Simulation summary

Compound, Symmetry, System, Method, Remark, Computed bandgap [eV]
Al1 Au5, "P4/mmm, tetragonal", under biaxial strain of +1.6% in the (001) plane, HSE, doubtful: it relaxed to a cell whose proportions differ from the given one's by over 8%, 0.00
Ag5 Cl4 F1, "I4/mmm, tetragonal", -, GFN1-xTB (tight binding), -, 1.50
Cl6 Ni1 Ti1, "P-31m, trigonal", -, r²SCAN+rVV10, -, 1.90
Br2 Cl4 Ti3, "P3m1, trigonal", same cell size and shape as Zr3Br2Cl4, GW (G0W0@HSE06), -, 0.97